## amorphous SiO2 with 4.1 OH per nm², reaction O-H* + MoCl5 → O-MoCl4* + HCl at a full inhibitor layer of benzotriazole (bound by benzotriazole + OH* → C6H4N3* + H2O; 2.1 per nm²), 1.45 nm² cell, gas at 10 Pa
transition-state theory on r²SCAN+rVV10 results
remark: not checked against measurements; one patch of a glass that a learned potential made; the slab has a lower form; with estimated vibrations
log10 of the net rate per site in s⁻¹ at 250 °C, ignoring competing reactions: -0.1
log10 of the net rate per site in s⁻¹ at 400 °C, ignoring competing reactions: -0.2
log10 of the net rate per site in s⁻¹ at 550 °C, ignoring competing reactions: -0.3